Calculated properties

Mn on Ga's site in wurtzite GaN (P63mc) (charge 0, spin 2, about C3v symmetry, nucleus: Ga with 4 N at 1.94 to 1.97 Å, 3.17 Å from the atom with the most spin, mean of 3 alike) was studied in r2SCAN on HSE06 geometries (remark: the isotropic part lacks core polarization; in a test radical the isotropic part was over 25% off the all-electron value), where its isotropic ⁶⁹Ga hyperfine coupling a equals 22.1 MHz and its axial ⁶⁹Ga hyperfine coupling b (A∥ = a + 2b) equals 1.25 MHz.
Within HSE06 hybrid DFT, a vacancy on the In sublattice paired with Ga on the Zn site in IGZO (P2/m) (Ga and Zn ordered in rows, charge -1, spin 1/2, on the In site with 6 O at a mean 2.19 Å, about Cs symmetry, nucleus: Ga with 4 O at 1.81 to 1.90 Å, part of the defect, 5.72 Å from the atom with the most spin) (remark: the isotropic part lacks core polarization) is found to have an isotropic ⁶⁹Ga hyperfine coupling a of 0.00 MHz and an axial ⁶⁹Ga hyperfine coupling b (A∥ = a + 2b) of 0.10 MHz.
N on O's site in β-Ga2O3 (C2/m) (charge 0, spin 1/2, on the O site with 3 Ga at a mean 1.87 Å, about Cs symmetry, nucleus: Ga with 4 O at 1.83 to 1.86 Å, 3.39 Å from the atom with the most spin, mean of 2 alike) was studied in HSE06 hybrid DFT (remark: the isotropic part lacks core polarization), where its isotropic ⁶⁹Ga hyperfine coupling a equals -6.23 MHz and its axial ⁶⁹Ga hyperfine coupling b (A∥ = a + 2b) equals 0.39 MHz.
Within PBEsol on HSE06 geometries, interstitial C in zinc-blende GaAs (F-43m) (charge +1, spin 1/2, about C2v symmetry, nucleus: Ga with 4 As at 2.43 to 2.46 Å, 3.47 Å from the atom with the most spin, mean of 4 alike) (remark: the isotropic part lacks core polarization) is found to have an isotropic ⁶⁹Ga hyperfine coupling a of 121 MHz and an axial ⁶⁹Ga hyperfine coupling b (A∥ = a + 2b) of 8.69 MHz.